HSE06 on r²SCAN geometries run on InGaZnO4 in the amorphous state, O atom (bonded to 1 In and 2 Zn; to 2 In and 2 Zn without the defect; 3.97 Å from the defect) at an O vacancy (charge +2; the missing O was bonded to 1 Ga and 3 Zn; nearest metals Zn at 2.1 Å, Zn at 2.1 Å, Ga at 2.1 Å, Zn at 2.3 Å and Ga at 3.1 Å) (remark: such values missed their lab check; a learned potential made the glass) finished: ¹⁷O QCC (C_Q) = 5.37 MHz